First-principles data

* Pt₃Ir gate electrode on a-SiO₂: r2SCAN (remark: a learned potential made the glass) effective work function 5.15 eV, work function of the parted electrode 5.37 eV, unrelaxed work of separation 0.464 J/m²
* Sc₃Ir gate electrode on a-ZrO₂: r2SCAN (remark: a learned potential made the glass; this method failed a lab check: effective work function on HfO₂) effective work function 3.56 eV
* Ba3Pt on amorphous SiO2: r2SCAN (remark: a learned potential made the glass) effective work function 2.69 eV, work function of the parted electrode 2.30 eV
* IrSr on amorphous ZrO2: r2SCAN (remark: a learned potential made the glass; this method failed a lab check: effective work function on HfO₂) effective work function 3.60 eV
* PtSn gate electrode on a-Al₂O₃: r2SCAN (remark: a learned potential made the glass; this method failed a lab check: effective work function on HfO₂) effective work function 4.51 eV
* NbPt gate electrode on a-HfSiO₄: r2SCAN (remark: a learned potential made the glass; this method failed a lab check: effective work function on HfO₂) effective work function 4.25 eV
* Pt₃Co gate electrode on a-SiO₂: r2SCAN (remark: a learned potential made the glass) effective work function 5.08 eV, work function of the parted electrode 5.37 eV, unrelaxed work of separation 0.373 J/m²
* Pt3Tl on amorphous SiO2: r2SCAN (remark: a learned potential made the glass) effective work function 4.26 eV, work function of the parted electrode 4.26 eV, unrelaxed work of separation 0.151 J/m²
* Ir₃Be gate electrode on a-HfSiO₄: r2SCAN (remark: a learned potential made the glass; this method failed a lab check: effective work function on HfO₂) effective work function 4.89 eV
* Y₃Pt gate electrode on a-HfSiO₄: r2SCAN (remark: a learned potential made the glass; this method failed a lab check: effective work function on HfO₂) effective work function 3.72 eV
* LaNi on amorphous HfSiO4: r2SCAN (remark: a learned potential made the glass; this method failed a lab check: effective work function on HfO₂) effective work function 3.72 eV
* AlSi3 on amorphous Al2O3: r2SCAN (remark: a learned potential made the glass; this method failed a lab check: effective work function on HfO₂) effective work function 3.81 eV
* Ca on amorphous Al2O3: r2SCAN (remark: a learned potential made the glass; this method failed a lab check: effective work function on HfO₂) effective work function 3.26 eV
* Ag gate electrode on a-HfO₂: r2SCAN (remark: a learned potential made the glass; this method failed a lab check: effective work function on HfO₂) effective work function 4.00 eV
* Mg gate electrode on a-HfO₂: r2SCAN (remark: a learned potential made the glass; this method failed a lab check: effective work function on HfO₂) effective work function 3.23 eV
* Mg3Ca on amorphous HfSiO4: r2SCAN (remark: a learned potential made the glass; this method failed a lab check: effective work function on HfO₂) effective work function 3.63 eV
* Pt₃Pd gate electrode on a-SiO₂: r2SCAN (remark: a learned potential made the glass) effective work function 5.03 eV, work function of the parted electrode 5.08 eV, unrelaxed work of separation 0.467 J/m²
* BaMg on amorphous SiO2: r2SCAN (remark: a learned potential made the glass) effective work function 2.75 eV, work function of the parted electrode 2.29 eV
* AuSr gate electrode on a-HfO₂: r2SCAN (remark: a learned potential made the glass; this method failed a lab check: effective work function on HfO₂) effective work function 3.35 eV
* AlSr gate electrode on a-HfSiO₄: r2SCAN (remark: a learned potential made the glass; this method failed a lab check: effective work function on HfO₂) effective work function 3.68 eV
* LaPd gate electrode on a-HfO₂: r2SCAN (remark: a learned potential made the glass; this method failed a lab check: effective work function on HfO₂) effective work function 3.41 eV
* Al₃Ca gate electrode on a-HfO₂: r2SCAN (remark: a learned potential made the glass; this method failed a lab check: effective work function on HfO₂) effective work function 3.23 eV
* Pt₃Mg gate electrode on a-SiO₂: r2SCAN (remark: a learned potential made the glass) effective work function 4.02 eV, work function of the parted electrode 3.98 eV, unrelaxed work of separation 0.837 J/m²
* AlMg gate electrode on a-Al₂O₃: r2SCAN (remark: a learned potential made the glass; this method failed a lab check: effective work function on HfO₂) effective work function 3.48 eV